the gas-phase ion-pair formation e⁻ + SeMe(SH) → Se(SH)⁻ + CH3⁺ + e⁻
functional: r2SCAN-D4//ωB97X-D3(BJ)
remark: not checked against measurements
thermochemical threshold Eth(0 K): 10.46 eV

4H-SiC (space group P63mc, #186), (V_C–H_i) defect complex, in its lowest form at each charge
functional: HSE06
remark: not checked against measurements
ΔV_rel (q = +3, EF = EV): 3.3 Å³
relaxation volume at charge +3, Fermi level at the bottom of the conduction band: 4.4 Å³
change in formation energy per unit tensile biaxial strain in the (001) plane for charge state +3 with the Fermi level at the valence band maximum: -168 meV/%
dE_f/dε for uniaxial stress ∥ [100] (ε > 0 in tension, q = +3, EF = E_VBM, min. over orientations): -78 meV/%
formation energy change per unit tensile strain under [100] uniaxial stress, highest value over orientations, q = +3, EF at the valence band maximum: -61 meV/%

Si vacancy on Ni/Si-terminated fluorite NiSi2(331), ideal cut, lowest-energy termination
functional: PBEsol
remark: the same calculation in r2SCAN missed its lab check on pure metals' adatoms; this ideal face wouldn't be stable in equilibrium
energy barrier to migration parallel to [-110]: 1.05 eV
Em⊥, migration barrier perpendicular to the [-110] direction: 1.59 eV

the gas-phase dissociative ionization e⁻ + CH2FCN → CH2F + CN⁺ + 2 e⁻, parent molecule: fluoroacetonitrile
functional: ωB97M-V//ωB97X-D3(BJ)
thermochemical threshold Eth(0 K): 19.06 eV

Ni2GeP (space group Pbcm, #57), r2SCAN structure, axes c < b < a
functional: r2SCAN
G/A (ballistic) across (001): 0.802 ×10¹⁵ S/m²
G/A (ballistic) across (100): 0.641 ×10¹⁵ S/m²
G/A (ballistic) across (010): 0.788 ×10¹⁵ S/m²
G/A (ballistic) across (110): 0.737 ×10¹⁵ S/m²
G/A (ballistic) across (101): 0.718 ×10¹⁵ S/m²
G/A (ballistic) across (011): 0.736 ×10¹⁵ S/m²

Ne–Zn pair (neutral atoms, isolated), lowest electronic state found, head-on collision, by centre-of-mass energy
functional: scalar-relativistic MP2
remark: not checked against measurements
minimum approach distance at an energy of 1 eV: 2.009 Å
minimum approach distance at an energy of 3 eV: 1.652 Å
minimum approach distance at an energy of 10 eV: 1.335 Å
minimum approach distance at an energy of 30 eV: 1.095 Å
minimum approach distance at an energy of 100 eV: 0.853 Å
minimum approach distance at an energy of 300 eV: 0.623 Å

amorphous InGaZnO4 of low density (5.24 g/cm³), Zn atom (neighbours O at 1.93, 1.95 and 1.99 Å; H at 1.72 Å; nearest metal Zn at 2.85 Å; 1.72 Å from the defect) at an O vacancy holding one H (charge -1; as H on metal; the missing O was bonded to 2 In and 2 Zn; nearest metals Zn at 2.1 Å, In at 2.2 Å, In at 2.3 Å, Zn at 2.3 Å and Ga at 3.4 Å)
functional: HSE06 on r2SCAN geometries
remark: such values missed their lab check; a learned potential made the glass; it may ionize in a larger cell; metals trap two of the electrons, and in HSE06 such forms are almost never as stable as charge +1
QCC C_Q for Zn-67: 16.7 MHz
quadrupole asymmetry parameter η: 0.82

an isolated pair of neutral He and Os atoms, lowest electronic state found, classical scattering by the repulsive part of the potential, by centre-of-mass energy
functional: scalar-relativistic CCSD(T)
remark: not checked against measurements
momentum-transfer cross section at 100 eV: 1.68 Å²
momentum-transfer cross section at 300 eV: 0.903 Å²
momentum-transfer cross section at 1000 eV: 0.394 Å²
momentum-transfer cross section at 3000 eV: 0.159 Å²

α-cristobalite SiO2(101) with 4.9 single silanols per nm², ordered monolayer of the silanetriol C11H26O4Si (O-H* + R-Si(OH)3 → O-Si(OH)2R* + H2O, R = 11-hydroxyundecyl)
functional: optB88-vdW on rev-vdW-DF2 geometries
remark: not checked against measurements; the silanes aren't cross-linked; a small difference, which magnifies errors
grafting energy per additional molecule between grafting densities of 2.45 and 4.90 nm⁻² (negative = favourable): -2.2 eV

barium-doped HfO2, monoclinic P21/c polymorph, 3.12% cation-site substitution, 1.56% of O sites vacant as compensation, clamped to the polar phase's (001) plane at -2% biaxial strain, in its own lowest orientation, one quasi-random Hf31BaO63 cell
functional: LDA
remark: not checked against measurements
energy relative to the polar orthorhombic Pca2_1 film: -23.5 meV per formula unit

gaseous Ti(NEtMe), name: (ethylmethylamido)titanium
functional: ωB97X-D3(BJ)
remark: a ground state's spin is unsure
titanium–nitrogen distance: 1.930 Å

elementary step SiHF* → SiF* + H* at the Co/Si-terminated (100) surface of CoSi
functional: harmonic transition-state theory on RPBE//rev-vdW-DF2
log10 k_fwd (s⁻¹) at 200 °C: 11.3
log10 k_fwd (s⁻¹) at 300 °C: 11.7
log10 k_fwd (s⁻¹) at 400 °C: 11.9
log10(k_rev/s⁻¹) at 300 °C, per site at unit coverages: 12.8